DFT results

[DFT (r2SCAN)] Mg2GeTe4 (Pnma, orthorhombic): magnetic moment per atom = 0.00 μ_B/atom
[r²SCAN+U] Na2NiHfO4 (P2/m, monoclinic): magnetic moment per atom = 0.00 μ_B/atom
[r²SCAN+rVV10] Rb9In4As7 (Cmce): magnetic moment per atom = 0.00 μ_B/atom
[r²SCAN+rVV10] ordered Mg0.2Hg0.8S (I-4m2, tetragonal): magnetic moment per atom = 0.00 μ_B/atom
[r²SCAN+rVV10] InSb2P3S12 (I-4, tetragonal): magnetic moment per atom = 0.00 μ_B/atom
[DFT (r2SCAN)] TlLaIn4I4Br4 (I-4): magnetic moment per atom = 0.00 μ_B/atom
[r²SCAN+rVV10] TaNbAs2 (Imm2): magnetic moment per atom = 0.00 μ_B/atom
[hybrid DFT (HSE06)] BaB2O4 (R3c): magnetic moment per atom = 0.00 μ_B/atom